Task: estimate the PBEsol result for Ba₂Mg₃Si (space group R3̄m, #166) (remark: without LO-TO splitting).
Answer: highest Γ-point phonon frequency 283 cm-1

Q: What does r2SCAN give for La₄Pd₃O₈ (space group I4/mmm, #139) (+0.8% biaxial strain in the (001) plane) (remark: without LO-TO splitting)?
A: The highest Γ-point phonon frequency is 563 cm-1.

Q: What does PBEsol give for LiCu₃TiTe₄ (space group P4̄3m, #215) (+3% biaxial strain in the (111) plane) (remark: without LO-TO splitting)?
A: The highest Γ-point phonon frequency is 330 cm-1.

Q: What does PBEsol give for Li₂Nb₂Se₃S (space group P3m1, #156) (+3% uniaxial strain along [11-20], other dimensions held) (remark: without LO-TO splitting)?
A: The highest Γ-point phonon frequency is 404 cm-1.

Q: What does r2SCAN give for MgVO₃ (space group Cmcm, #63) (remark: without LO-TO splitting)?
A: The highest Γ-point phonon frequency is 994 cm-1.

Task: estimate the HSE06 result for B2 CoAl (+3% biaxial strain in the (111) plane, other dimensions held) (remark: without LO-TO splitting).
Answer: highest Γ-point phonon frequency 335 cm-1

Q: What does PET-MAD-S 1.6 (machine-learned potential) give for SrCu₂Sn₂ (space group C2/m, #12) (+1% uniaxial strain along [001]) (remark: without LO-TO splitting)?
A: The highest Γ-point phonon frequency is 201 cm-1.

Task: estimate the PBEsol result for SrTeF6 (space group C2/m) (remark: without LO-TO splitting).
Answer: highest Γ-point phonon frequency 553 cm-1

Task: estimate the r2SCAN result for Be₂Zn₃S₂Se₃ (space group R3m, #160) (remark: without LO-TO splitting).
Answer: highest Γ-point phonon frequency 587 cm-1

Task: estimate the PBEsol result for LaCoBN (space group P4/nmm) (remark: without LO-TO splitting).
Answer: highest Γ-point phonon frequency 922 cm-1

Task: estimate the r2SCAN result for ZnHg₃S₄ (space group R3m, #160) (remark: without LO-TO splitting).
Answer: highest Γ-point phonon frequency 320 cm-1

Q: What does PET-OMat-S (machine-learned potential) give for In₂SnS (space group I4̄2d, #122) (+0.75% biaxial strain in the (001) plane) (remark: without LO-TO splitting)?
A: The highest Γ-point phonon frequency is 206 cm-1.